DFT results

[PBEsol] Ba2NbSnO6 (space group P4/mmm): density of states N(E) averaged over approximately E_F ± 0.2 eV = 0.071 states/eV per atom
[PBE+D3(BJ)] Hf3TiTe8 (space group P2/m), -0.75% biaxial strain parallel to (001): length of lattice vector a = 6.610 Å, lattice parameter b = 3.807 Å, cell length c = 13.00 Å, calculated density = 8.145 g cm⁻³, ⟨d_NN⟩ = 2.823 Å, minimum first-shell coordination distance d_min of Ti = 2.776 Å
[MACE-MPA-0 (machine-learned potential)] Sn2SiGeSe8 (space group Imm2): lowest optical-branch frequency at the BZ center (negative for an imaginary mode) = -114.5 cm^-1
[PBEsol] BiRuO3 (space group R3c), ε_[0001] = -3%, uniaxial: volume = 11.6 Å³ per atom
[PBE] HfSi2N4 (space group Cc): calculated density = 6.321 g cm⁻³, ⟨d_NN⟩ = 1.769 Å, length of lattice vector a = 6.270 Å, lattice parameter b = 9.691 Å, cell length c = 5.725 Å, conventional unit cell angle β = 118.6 deg
[GW (G0W0@PBEsol)] zinc-blende GaAs (space group F-43m), -1.5% biaxial strain parallel to (001): calculated lowest direct bandgap = 1.383 eV; vs lab value: unstrained GaAs (sphalerite, F-43m): band gap 1.42 eV (298 K)
[HSE06@PBE] K2Li3GaO4 (space group P21/c), +0.8% biaxial strain in the (001) plane: calculated bandgap = 5.03 eV
[PBE+D3(BJ)] In2SeS (space group P3m1): calculated lowest direct bandgap = 0.520 eV
[MACE-MPA-0 (machine-learned potential)] Ni3Sn2Bi2 (space group Cm), -1% biaxial strain parallel to (010): volume = 19.7 Å³ per atom
[PBE] TaPbS2 (space group P63/mmc), -2.4% biaxial strain parallel to (0001) (remark: doubtful): strain energy = 15.68 meV per atom
[rev-vdW-DF2] BC8 Sn, ε_[001] = -2%, uniaxial: density of states N(E) averaged over approximately E_F ± 0.2 eV = 0.310 states/eV per atom, strain energy = 1.824 meV per atom, uniaxial stress (tension positive) = -0.849 GPa
[PET-OMat-S+D3(BJ) (machine-learned potential)] AlGaN2 (space group P4/mmm), ε_[110] = +1%, uniaxial: strain energy = 0.779 meV per atom, uniaxial stress (tension positive) = 2.765 GPa
[GFN1-xTB (tight binding)] Mo2S3Se (space group P3m1) (remark: doubtful: it relaxed to a cell whose proportions differ from the given one's by over 8%): calculated lowest direct bandgap = 0.936 eV
[LAK] Pt2GeSi (space group Pmc21), +1.5% uniaxial strain along [010]: density of states N(E) averaged over approximately E_F ± 0.4 eV = 0.229 states/eV per atom
[r²SCAN] Mg3Hf2O7 (space group Cmc21): volume = 11.2 Å³ per atom
[WC] LiTl3Ga3Bi (space group P4mm) (remark: doubtful): density of states N(E) averaged over approximately E_F ± 0.2 eV = 0.249 states/eV per atom
[r2SCAN+SOC] Ti2SeS (space group Imm2), +1.5% biaxial strain parallel to (100) (remark: doubtful): density of states N(E) averaged over approximately E_F ± 0.2 eV = 0.168 states/eV per atom
[r2SCAN+D3(BJ)] LiAgF4 (space group P21/c) (remark: doubtful): effective mass of electrons = 4.67 m0
[PET-MAD-S 1.6 (machine-learned potential)] Cd2C (space group Fm-3m): longitudinal acoustic velocity (polycrystalline average) = 4.324 km/s, isotropic aggregate V_S = 2.214 km/s, Debye temperature from elastic constants = 290.0 K
[PBEsol] PbZrO3 (space group Pnma) (remark: doubtful: it includes the strain energy of another functional's geometry): energy relative to the Amm2 phase = -3.32 meV per atom
[PBE] Cd2HgZn3S6 (space group P3m1): direction-averaged hole mass m_h (harmonic mean) = 0.381 m0
[revTPSS] CrB-type CaSi: density of states N(E) averaged over approximately E_F ± 0.2 eV = 0.443 states/eV per atom, mean magnitude of the group velocity on the Fermi surface = 3.461 10⁵ m/s
[SevenNet-0 (machine-learned potential)] Ru2RhPt (space group P3m1): G_H = 51.33 GPa, isotropic Young's modulus in the Voigt–Reuss–Hill (VRH) scheme = 144.5 GPa, elastic stiffness constant C11 = 346.8 GPa, elastic stiffness constant C12 = 247.3 GPa, elastic stiffness constant C13 = 203.8 GPa, elastic stiffness constant C33 = 354.2 GPa
[LDA] LiMg2Pt (space group Fm-3m), +1% biaxial strain parallel to (111): density of states N(E) averaged over approximately E_F ± 0.2 eV = 0.353 states/eV per atom, mean magnitude of the group velocity on the Fermi surface = 8.346 10⁵ m/s, strain energy = 1.619 meV per atom, average in-plane stress (tensile positive) = 1.834 GPa